When Au9Pd2Li [P-3m1] is calculated with MACE-MPA-0 (machine-learned potential) (remark: without LO-TO splitting), the top zone-centre optical mode is 260 cm^-1.
We ran SevenNet-0 (machine-learned potential) on RuNiGe [P4/nmm] (remark: without LO-TO splitting) and found that its top zone-centre optical mode is 287 cm^-1.
When Al4Ir5Ge [P4/mmm] is calculated with MACE-MPA-0 (machine-learned potential) (remark: without LO-TO splitting), the top zone-centre optical mode is 394 cm^-1.
When Hf2Si2SeS [P4mm] is calculated with N12 (remark: without LO-TO splitting), the top zone-centre optical mode is 347 cm^-1.
When Al3CoSc3Ge2 [P-62m] (+1% biaxial strain in the (10-10) plane) is calculated with SevenNet-l3i5 (machine-learned potential) (remark: without LO-TO splitting), the top zone-centre optical mode is 378 cm^-1.
When Hf2TiRu3Fe3Ge3 [Imm2] is calculated with SevenNet-0 (machine-learned potential) (remark: without LO-TO splitting), the top zone-centre optical mode is 245 cm^-1.
We ran DFT-PBEsol on IrPt [Pmmn] (remark: without LO-TO splitting) and found that its top zone-centre optical mode is 200 cm^-1.
We ran DFT-PBEsol on NbAlO4 [I-4m2] (started as I-4m2) (remark: without LO-TO splitting) and found that its top zone-centre optical mode is 695 cm^-1.
We ran PET-OMat-S (machine-learned potential) on Al3Au5CuZr3 [Imm2] (remark: without LO-TO splitting) and found that its top zone-centre optical mode is 234 cm^-1.
When NbVFe [Imma] (+1.2% biaxial strain in the (010) plane) is calculated with DFT (r2SCAN) (remark: without LO-TO splitting), the top zone-centre optical mode is 378 cm^-1.
When Ga5InSb6 [R3] (-1% biaxial strain in the (0001) plane) is calculated with PET-OMAD-S (machine-learned potential) (remark: without LO-TO splitting), the top zone-centre optical mode is 218 cm^-1.
When AgNiTe [P4/nmm] is calculated with hybrid DFT (HSE06) (remark: without LO-TO splitting), the top zone-centre optical mode is 185 cm^-1.
When PbCdSr2Te4 [P2/m] is calculated with PET-OMAD-S (machine-learned potential) (remark: without LO-TO splitting), the top zone-centre optical mode is 137 cm^-1.
We ran DFT (r2SCAN) on Mg3Pb3Se5Te [P3m1] (on the lattice of Cd3Mg3Se5Te) (remark: without LO-TO splitting) and found that its top zone-centre optical mode is 341 cm^-1.
We ran DFT-PBEsol on Ti2Pt2Ni2InAl [P-4m2] (+1% uniaxial strain along [001], other dimensions held) (remark: without LO-TO splitting) and found that its top zone-centre optical mode is 325 cm^-1.
We ran HSE06+D3 on GaBrI2 [P-1] (at 4 GPa) (remark: without LO-TO splitting) and found that its top zone-centre optical mode is 305 cm^-1.
We ran DFT (r2SCAN) on LT-Mo2ZrO8 (+2% uniaxial strain along [010], other dimensions held) (remark: without LO-TO splitting) and found that its top zone-centre optical mode is 1013 cm^-1.
We ran hybrid DFT (HSE06) on Zn2Pt2LaCa [P-3m1] (on the lattice of SrLaPt2Zn2) (remark: without LO-TO splitting) and found that its top zone-centre optical mode is 184 cm^-1.
We ran DFT (LDA) on AlCdPSe [R3m] (remark: without LO-TO splitting) and found that its top zone-centre optical mode is 414 cm^-1.
When Ca2NBr [R-3m] is calculated with DFT-PBEsol (remark: without LO-TO splitting), the top zone-centre optical mode is 412 cm^-1.
We ran DFT-PBEsol on BiNa2IO6 [Fm-3m] (remark: without LO-TO splitting) and found that its top zone-centre optical mode is 707 cm^-1.
We ran hybrid DFT (HSE06) on CdCuAs [P63mc] (on the lattice of CuZnAs) (remark: without LO-TO splitting) and found that its top zone-centre optical mode is 244 cm^-1.
When Ga2CoV [P4/mmm] is calculated with PET-OMat-S (machine-learned potential) (remark: without LO-TO splitting), the top zone-centre optical mode is 265 cm^-1.
We ran DFT-PBEsol on CaSeO4 [I41/amd] (remark: without LO-TO splitting) and found that its top zone-centre optical mode is 868 cm^-1.
We ran r²SCAN+D3(BJ) on PCl3 [P63] (at 1 GPa) (remark: without LO-TO splitting) and found that its top zone-centre optical mode is 500 cm^-1.
When Al2AgNiRu [I4mm] is calculated with DFT-PBEsol (remark: without LO-TO splitting), the top zone-centre optical mode is 335 cm^-1.
When chalcopyrite-type NaPN2 is calculated with DFT-PBEsol (remark: without LO-TO splitting), the top zone-centre optical mode is 1082 cm^-1.
We ran PET-MAD-S 1.6 (machine-learned potential) on VW3CN [Imm2] (remark: without LO-TO splitting) and found that its top zone-centre optical mode is 729 cm^-1.
We ran hybrid DFT (HSE06) on Ga4InP3As2 [R3m] (+0.5% uniaxial strain along [11-20]) (remark: without LO-TO splitting) and found that its top zone-centre optical mode is 384 cm^-1.
When η-AuSn4 [Ccce] (+0.8% biaxial strain in the (001) plane) is calculated with DFT (r2SCAN) (remark: without LO-TO splitting), the top zone-centre optical mode is 133 cm^-1.
We ran MACE-MPA-0 (machine-learned potential) on Cs3ClBr2 [P-3m1] (remark: without LO-TO splitting) and found that its top zone-centre optical mode is 121 cm^-1.
We ran DFT (r2SCAN) on NbPt [Amm2] (remark: without LO-TO splitting) and found that its top zone-centre optical mode is 213 cm^-1.